Computed values

crystal, symmetry, case, theory, remark, result
Na5Eu4Si4O16F, I-4, at 300 K, r2SCAN meta-GGA, -, frequency below which heat is carried in 100 nm grains (50%) 52 cm-1
wurtz-kesterite Ag2FeSiS4, -, -, r2SCAN meta-GGA, -, "rms displacement at 298 K (Si, a) 0.097 Å; rms displacement at 298 K (Si, b) 0.100 Å; rms displacement at 298 K (Si, c) 0.098 Å; rms displacement at 298 K (S, a) 0.112 Å; rms displacement at 298 K (S, b) 0.120 Å; rms displacement at 298 K (S, c) 0.113 Å"
La4GaN2, "Cmcm, no. 63", -, r2SCAN meta-GGA, -, calculated band gap 0.00 eV
RuRh2Pt, "R-3m, no. 166", -, r2SCAN meta-GGA, -, field gradient Vzz (Pt) 1.45 ×10²¹ V/m²; field gradient's asymmetry (Pt) 0.00
Sr2MgIr3Sn4, P-4m2, -, r2SCAN meta-GGA, -, elastic constant (C44) 18.4 GPa
HfZr2IrAg2Al3, "Amm2, no. 38", -, r2SCAN meta-GGA, -, field gradient Vzz (Ir) -14.3 ×10²¹ V/m²; field gradient's asymmetry (Ir) 0.01; quadrupole coupling size (Ir) 282 MHz; highest NQR line (Ir) 141 MHz
hexagonal Y2O2S, P-3m1, Gd on Y's site, r2SCAN with HSE06 band edges, 4f levels left out, transition level above valence band (0/-1) 4.11 eV; transition level below conduction band (0/-1) 0.03 eV
YMg4Co, "Pmma, no. 51", -, r2SCAN meta-GGA, -, Curie temperature 205 K; mean field temperature 271 K; Curie Weiss temperature 271 K
Ca2BiGaO6, "P21/c, no. 14", La_Ca defect, r2SCAN with HSE06 band edges, further charges may be stable, transition level above valence band (+1/0) 2.72 eV
La2Ag3, Cmcm, -, r2SCAN meta-GGA, -, net moment 0.00 μB per atom
InP3O9, Cc, -, r2SCAN meta-GGA, -, rms displacement along one axis at 298 K (In) 0.079 Å; rms displacement along one axis at 298 K (P) 0.080 Å; rms displacement along one axis at 298 K (O) 0.112 Å
HoCu3Mn4O12, Im-3, -, r2SCAN meta-GGA, -, Curie temperature without 4f moments 303 K; mean field temperature without 4f moments 344 K; Curie Weiss temperature without 4f moments 344 K; magnon bandwidth 89 meV; spin wave stiffness 339 meV Å²; exchange stiffness 7.1 pJ/m